Within HSE06, a neutral N interstitial defect in La$_{2}$Au$_{4}$Ga$_{3}$Si [#115] (30-atom cell, from the pure elements) (remark: doubtful: it includes the strain energy of another functional's geometry) is found to have a formation enthalpy of 0.24 eV.
Within evGW0@r2SCAN, SrCaAg$_{4}$Ge$_{2}$S$_{8}$ [#16] is found to have an E$_{onset}$ (α = 10 μm⁻¹) of 3.355 eV, a reflectance R at λ = 589 nm of 19.92 %, a n(589 nm) of 2.612, a 589 nm extinction coefficient of 0.011, a n(193 nm) of 2.487 and a 193 nm extinction coefficient of 1.551.
A Te-for-Br substitution in RbBrCl$_{2}$ [#166] (1 in 12) was studied in r2SCAN, where its cell parameter a equals 6.052 angstrom, its lattice constant c equals 11.71 angstrom, its average distance from the dopant site to its 2 nearest neighbors equals 2.565 angstrom and its volumetric strain based on volume per atom equals 0.733 %.
Within PBEsol, Ta substituting for In in φ-AgIn2 [I4/mcm] (1 in 16) is found to have an energy of substitution of 2.17 eV.
the Rh$_{8}$Ni(110) surface [#139] (11.3 Å film) was studied in r2SCAN, where its average nearest-neighbor distance ⟨d$_{NN}$⟩ equals 2.600 angstrom, its distance between the top and bottom atomic planes of the slab equals 9.267 angstrom and its shortest interatomic distance equals 2.566 angstrom.
The (10-11) surface of hexagonal La2O3 [P-3m1] (11.8 Å film) was studied in HSE06, where its calculated E$_{g}$^dir equals 2.013 eV. When La2O3 (C-form, Ia-3) is measured, the optical gap is 5.6 eV (film, onset of strong absorption, UV absorption edge).
Within mBEEF, the (10-10) surface of FrKI2 [R-3m] (12.0 Å film) (remark: doubtful: it includes the strain energy of another functional's geometry) is found to have a γ$_{surf}$ of 0.24 J/m².
A S-for-Se substitution in Cu$_{2}$CdSiSe$_{4}$ [#121] (1 in 16) was studied in r2SCAN, where its calculated largest gap near E$_{F}$ equals 0.778 eV and its calculated E$_{gap}$ (HOMO-LUMO) equals 0.778 eV.
Within PBEsol, TaFeCoGa [#216] is found to have a cell parameter a of 5.860 angstrom, a mass per unit volume of 12.06 g/cm3, an average nearest-neighbor distance ⟨d$_{NN}$⟩ of 2.538 angstrom and an average distance d$_{avg}$ from Ta to the 8 nearest atoms of 2.538 angstrom.
Within LDA, Sr$_{5}$Ir$_{3}$O$_{12}$ [#189] is found to have an electronic DOS in a window of about ±0.4 eV centered on the Fermi energy of 0.538 states/eV per atom.
Within rMS-RPBEl, the (11-20) surface of RbCrF6 [R-3] (11.3 Å film) is found to have a highest spin moment of any atom of 0.985 μB.
Within HSE06, Ga$_{5}$AlPSb$_{5}$ [#1] is found to have a calculated largest gap near E$_{F}$ of 0.304 eV and a calculated E$_{gap}$ (HOMO-LUMO) of 0.304 eV.
Within PBEsol, Sc$_{4}$ZnPt$_{7}$ [#5] (far pair) is found to have an electronic DOS in a window of about ±0.4 eV centered on the Fermi energy of 0.341 states/eV per atom.
An In-for-Ga substitution in Mg$_{6}$ZnGa [#38] (1 in 8) was studied in BLYP, where its electronic DOS in a window of about ±0.4 eV centered on the Fermi energy equals 0.380 states/eV per atom.
Within PBEsol, the Ta$_{5}$Mo$_{4}$(110) surface [#139] (20.4 Å film) is found to have a γ$_{surf}$ of 2.85 J/m².
Pt2AgAuGa4 [Pm] was studied in WC (remark: doubtful: it includes the strain energy of another functional's geometry), where its ΔE$_{mix}$ vs. Pmc21 PtAuGa$_{2}$ and Pmc21 PtAgGa$_{2}$ equals -2.420 meV per atom.